Simulation summary

Q: What does rev-vdW-DF2 give for CH3CCH adsorbed on Si-terminated C54-TiSi2(111)?
A: The change in zero-point vibrational energy (ZPVE) upon adsorption is 0.08 eV, the adsorbate net charge from Bader charge analysis is -1.56 e, the work function change upon adsorption at one adsorbate per 1.36 nm² is -0.24 eV and the highest harmonic vibrational frequency of the adsorbate is 3001 cm-1.